With r²SCAN+rVV10, we obtain for a Fm$\bar{3}$m copper(100)/I4$_{1}$/a hafnium germanate (001) junction (remark: this method failed a lab check: work of separation) a work of separation of 0.952 J/m².
Calculations on P21/m ZrS3(001) on P4/nmm WO3(001) with r²SCAN+rVV10 yield a work of separation of 0.156 J/m², a shortest distance across of 3.05 Å and an interface dipole of -0.256 eV.
Calculations on a Fm$\bar{3}$m barium selenide (100)/C2/m scandium disilicate (010) junction with r²SCAN+rVV10 yield a work of separation of 0.922 J/m², a shortest distance across of 2.58 Å and an interface dipole of 0.568 eV.
With r²SCAN+rVV10, we obtain for a Fm$\bar{3}$m barium oxide (100)/I$\bar{4}$2d zinc germanium phosphide (100) junction a work of separation of 1.04 J/m², a shortest distance across of 1.84 Å and an interface dipole of -2.82 eV.
With r²SCAN+rVV10, we obtain for cobalt aluminide (110) bonded to ζ-Fe2N-structured dimolybdenum carbide (111) a work of separation of 3.30 J/m², a work of adhesion (at most twice the metal's surface energy) of 3.30 J/m², a contact angle of 76.6 degrees and a spacing of 1.70 Å.
Calculations on an I4/mcm Pt$_{3}$Ge(101)/P2$_{1}$/c molybdenum dioxide (10$\bar{1}$) junction, fit 3 with r²SCAN+rVV10 yield a work of separation of 1.67 J/m², a shortest distance across of 1.83 Å and a contact potential of 0.575 eV.
Calculations on a Cmcm zirconium pentatelluride (010)/Amm2 La$_{4}$O$_{4}$Se$_{3}$(100) junction with r²SCAN+rVV10 yield a shortest distance across of 3.44 Å and an interface dipole of 0.257 eV.
With r²SCAN+rVV10, we obtain for a Fm$\bar{3}$m yttrium phosphide (100)/P$\bar{3}$m1 lanthanum oxyselenide (01$\bar{1}$1) junction (remark: this method failed a lab check: work of separation) a work of separation of 1.26 J/m².